Computed values

| Formula | Space group | Case | Theory | Remark | Result |
|---|---|---|---|---|---|
| NbCo₂Ir | No. 225 | - | TM | - | calculated bandgap energy 0.00 eV |
| Mg₂ZrCu₄Ge | No. 123 | - | MACE-MPA-0 (machine-learned potential) | - | c44 48.20 GPa; Poisson's ratio (Voigt–Reuss–Hill average) 0.327; isotropic aggregate V_P 4.728 km s⁻¹; transverse acoustic velocity v_T in polycrystalline form 2.397 km s⁻¹; Debye temperature from elastic wave velocities 318.8 K |
| GeSiCSn | I212121 | +1% uniaxial strain along [010] | r²SCAN | doubtful | directional harmonic mean hole mass ⟨1/m_h*⟩⁻¹ 0.236 m0 |
| Y₅As | No. 166 | - | PBEsol | - | density of states N(E) averaged over approximately E_F ± 0.2 eV 1.265 states/eV per atom; G_VRH 23.30 GPa; Hill-averaged Young's modulus 59.45 GPa; c11 79.60 GPa; c12 31.40 GPa; c13 24.44 GPa |